Computed values

gaseous Cr(CO)5(SMe2) (name: pentacarbonyl(dimethyl sulfide)chromium) was studied in B2GP-PLYP-D3(BJ)//ωB97X-D3(BJ) (remark: not checked against measurements; the double hybrid and the other functionals disagree), where its vertical ionisation energy (VIE) equals 8.41 eV and its AIE equals 8.34 eV.
Within ωB97M-V//ωB97X-D3(BJ), gaseous MgCp(OSiMe3) (name: (cyclopentadienyl)(trimethylsiloxo)magnesium) (remark: not checked against measurements) is found to have a vertical ionisation energy (VIE) of 9.05 eV, an adiabatic IE with rearrangement upon ionization of 8.56 eV, an EA_adiab of 0.08 eV and a VDE of the anion of 0.86 eV.
Within r2SCAN-D4//ωB97X-D3(BJ), gaseous CrF5 (name: chromium pentafluoride) (remark: not checked against measurements; this method's vertical and adiabatic electronic energies are in an impossible order, so at least one is poor) is found to have a vertical ionisation energy (VIE) of 12.00 eV.
gaseous AsMe2(OtBu) (name: (tert-butoxy)dimethylarsine) was studied in r2SCAN-D4//ωB97X-D3(BJ) (remark: not checked against measurements), where its vertical ionisation energy (VIE) equals 8.23 eV and its AIE equals 7.77 eV.
gaseous SbMe2(OSiMe3) (name: dimethyl(trimethylsiloxo)antimony) was studied in r2SCAN-D4//ωB97X-D3(BJ) (remark: not checked against measurements), where its vertical ionisation energy (VIE) equals 8.17 eV and its AIE equals 7.84 eV.
gaseous YCl2(NMe2) (name: dichloro(dimethylamido)yttrium) was studied in ωB97M-V//ωB97X-D3(BJ) (remark: not checked against measurements), where its vertical ionisation energy (VIE) equals 8.53 eV, its AIE equals 7.89 eV, its EA_vert equals 0.76 eV, its EA_adiab equals 0.93 eV and its VDE of the anion equals 1.11 eV.
gaseous Sc(SMe)3 (name: tris(methanethiolato)scandium) was studied in PBE0-D3(BJ)//ωB97X-D3(BJ) (remark: not checked against measurements), where its vertical ionisation energy (VIE) equals 8.47 eV, its adiabatic IE with rearrangement upon ionization equals 7.88 eV, its EA_vert equals 0.80 eV, its EA_adiab equals 1.14 eV and its VDE of the anion equals 1.27 eV.
Within CCSD(T)//ωB97X-D3(BJ), gaseous NbF4(NHMe) (name: tetrafluoro(methylamido)niobium) (remark: not checked against measurements) is found to have a vertical ionisation energy (VIE) of 10.53 eV, an EA_vert of 1.00 eV, an EA_adiab of 1.61 eV and a VDE of the anion of 2.13 eV.